First-principles data

According to PBE0-D3(BJ)//ωB97X-D3(BJ), gaseous MoCpH (name: (cyclopentadienyl)hydridomolybdenum) (remark: a ground state's spin is unsure) has an electronic energy difference E(quintet) − E(triplet) of 0.08 eV.
According to PBE0-D3(BJ)//ωB97X-D3(BJ), gaseous W(O)H⁻ (triplet, anion of: hydridooxotungsten) has an electronic energy difference E(quintet) − E(triplet) of 0.13 eV.